compound & symmetry & theory & result \\
\hline
Mg$_{2}$Te$_{3}$O$_{8}$ & No. 15 & r2SCAN meta-GGA & EFG V$_{zz}$ (Mg) -0.64 ×10²¹ V/m²; η of the EFG at Mg 0.17; Mg NQCC (absolute value) 3.09 MHz; highest-frequency Mg NQR line 0.922 MHz \\
LiAlS2 & Pna21 & r2SCAN shifted to the HSE06 gap & direct absorption onset at α = 1 μm⁻¹ 5.40 eV; computed absorption onset energy minus bandgap 0.08 eV; direct absorption onset at α = 10 μm⁻¹ 5.58 eV; 589 nm absorption coefficient due to k-conserving transitions 0.00 per μm; theoretical maximum power conversion efficiency of a 0.5 μm thick solar cell from direct absorption 0.0 % \\
CuAsTe & No. 12 & r2SCAN meta-GGA & free-carrier plasma frequency 2.82 eV; RMS Fermi velocity 4.61 ×10⁵ m/s; figure of merit ρ$_{0λ}$ 34.8 ×10⁻¹⁶ Ω m²; minimum plasma frequency 1.55 eV; highest plasma frequency ω$_{p}$ in any direction 4.25 eV; resistivity scaling figure of merit ρλ for the best axis 18.0 ×10⁻¹⁶ Ω m² \\
Zr$_{2}$NiGeSi & No. 12 & r2SCAN meta-GGA & color coordinate L* 75; a* 2; b* value 2; C* (CIELAB color) 3 \\
Ca$_{2}$InGe & No. 11 & r2SCAN meta-GGA & volume per atom 27.9 A^3/atom \\
NbCrSi & No. 62 & r2SCAN meta-GGA & Cr NQCC (absolute value) 7.95 MHz; highest-frequency Cr NQR line 4.13 MHz; EFG V$_{zz}$ (Si) -0.70 ×10²¹ V/m²; η of the EFG at Si 0.40 \\
BaCu$_{2}$MnBr$_{8}$ & No. 12 & r2SCAN+U+rVV10 & computed bandgap energy 0.13 eV \\
CaMn$_{2}$O$_{6}$ & No. 12 & r2SCAN+U & average QTAIM charge of Ca 1.67 e; average QTAIM charge of Mn 2.03 e; average QTAIM charge of O -0.95 e \\